Crystal  Space group  Case  Theory  Remark  Result  lab value
L12 Fe3Ni  -  -  rSCAN  doubtful: it includes the strain energy of another functional's geometry  E_form 0.05 eV atom⁻¹  -
GaAlN2  P3m1  -  HSE06@PBE  -  calculated min. direct gap 4.219 eV  -
monoclinic Al3Ga2P3As2  Cm  -  PBE+D3(BJ)  -  calculated band-gap energy 1.55 eV  -
monoclinic Bi3SbTe6  Cm  2D form, 2 ML  PBE+D3(BJ)  -  electron effective mass 0.09 m0  -
hafnium tin zirconium oxide HfSnZr2O8  -  2D form  PBEsol  -  electron effective mass 0.39 m0  -
trigonal magnesium zinc oxide MgZnO2  P3m1  point defect N(O) (next to 3 Mg and 1 Zn), doped with 8.33% nitrogen and biaxially strained by +0.8% in the (0001) plane  PBE  -  net μ_spin per cell 0.997 μ_B  -
V2HfTa2C5  Immm  -  PBEsol  -  lattice constant a 3.083 angstrom; unit cell dimension b 4.381 angstrom; c lattice constant 15.34 angstrom; ρ 11.26 g cm⁻³; mean nearest-neighbor separation 2.129 angstrom; shortest nearest-neighbor distance 2.080 angstrom  -
cubic Cs  Fm-3m  -  PBEsol  -  lattice constant a 7.596 angstrom; ρ 2.014 g cm⁻³; mean nearest-neighbor separation 5.371 angstrom; shortest nearest-neighbor distance 5.371 angstrom  Cs (bcc, Im-3m): density = 1.873 g/cm³ (293.2 K)
orthorhombic thallium iodide TlI  Cmcm  2D form, 2 ML  HSE06@PBE  -  ionization potential 5.53 eV  TlI (Cmcm): ionisation energy = 5.6 eV (p-type)
monoclinic Bi2Sb2SeTe5  Cm  (010) slab, 4.3 Å thick film  PBEsol  -  mean nearest-neighbor separation 2.761 angstrom; slab thickness d between the centres of the outermost atoms 4.061 angstrom; shortest nearest-neighbor distance 2.567 angstrom  -
tetragonal LaSi2TaO8  I-4m2  (100) slab, 6.9 Å thick film  PBE  doubtful: it includes the strain energy of another functional's geometry  surface energy γ 0.36 J/m2  -
trigonal GeSi3  P3m1  (11-20) slab, slab thickness 3.9 Å, H-passivated  PBEsol  -  ionization potential 5.57 eV  -
InGaAl4N6  Cm  -  PBE+D3(BJ)  doubtful: it includes the strain energy of another functional's geometry  E_form -1.19 eV atom⁻¹  -
tetragonal Ge2Si5C  I-4  point defect Mg(Si) (next to 4 Si), 1-in-20 replacement  WC  doubtful: it includes the strain energy of another functional's geometry  energy of substitution 2.31 eV  -
monoclinic Mn2VPO7  Cm  -  WC  -  net magnetization 0.91 μ_B/atom  -
In7Sb7S7P2Te12  R3  far pair  r2SCAN+D3(BJ)  -  lattice constant a 10.71 angstrom; c lattice constant 29.46 angstrom; d_min(P–P) 7.098 angstrom  -
BaPbZr2O6  Pmm2  F substituting for O (2-fold site), 16.7% F  PBE  -  calculated largest gap near E_F 1.951 eV; calculated E_LUMO − E_HOMO 0.000 eV  -
trigonal In5Ga3Te2Se2S4  P3m1  -  LDA  doubtful: it includes the strain energy of another functional's geometry  E_form -0.50 eV atom⁻¹  -
orthorhombic Al4P3As  Amm2  -  PBE  -  harmonic average of the effective mass of holes over crystal directions 0.311 m0  -
trigonal PtSeTe  P3m1  2D form, 3 ML  r²SCAN  -  electronic density of states near the Fermi level (within about 0.2 eV) 0.241 states/eV per atom  -
Ga4P2AsSb  Cm  (010) surface, 8.0 Å film  PBEsol  -  electron affinity 4.12 eV  -
HfTiO4  P-421m  (100) surface, 9.3 Å film  LDA  -  mean nearest-neighbor separation 1.872 angstrom; slab thickness d between the centres of the outermost atoms 8.975 angstrom; shortest nearest-neighbor distance 1.795 angstrom  -
tetragonal yttrium scandium indium nitride YSc2InN4  I-4m2  -  PET-MAD-S 1.6 (machine-learned potential)  -  polycrystalline shear modulus in the Voigt-Reuss-Hill approximation 124.5 GPa; E_Hill 304.7 GPa; elastic modulus C11 330.4 GPa; elastic modulus C12 102.0 GPa; elastic modulus C13 114.2 GPa; elastic modulus C33 329.8 GPa  -
D022 VPt3  I4/mmm  (100) surface, 5.8 Å film  PBE  -  net magnetization 0.40 μ_B/atom  -
Ti3Sn  Cmcm  (001) surface, 7.1 Å film  MACE-MPA-0 (machine-learned potential)  -  surface energy γ 1.47 J/m2  -
orthorhombic lanthanum nickel zinc silicide LaNiZnSi  Cmmm  (100) slab, 6.2 Å thick film  r²SCAN  -  electronic density of states near the Fermi level (within about 0.2 eV) 0.603 states/eV per atom  -
PbCl2-type BaCl2  -  -  PBEsol  -  highest Γ-point phonon frequency of the simulation cell 204.5 cm-1  -
SnSiO4  -  (010) film, about 9 Å thick ({100} on the underlying tetragonal axes)  HSE06  -  electron affinity 5.32 eV  -
rhombohedral MoPBr  R3m  -  PBE+D3(BJ)  -  E_form -0.32 eV atom⁻¹  -
orthorhombic In2GaP2As  Imm2  (010) slab, 6.1 Å thick film  PBEsol  -  ionization potential 4.90 eV  -
C14 ZrAl2  -  point defect Zn(Al) (site 1 of 2), 1-in-24 replacement  r²SCAN  -  energy of substitution 0.10 eV  -
monoclinic hafnium titanium niobium nitride HfTi2NbN4  C2/m  (010) slab, 7.6 Å thick film  r2SCAN+SOC  -  electronic density of states near the Fermi level (within about 0.2 eV) 0.548 states/eV per atom  -